Simulation summary

crystal, symmetry, theory, remark, highest zone-center phonon frequency [cm⁻¹]
CoSnO3, R-3, r2SCAN, without LO-TO splitting, 620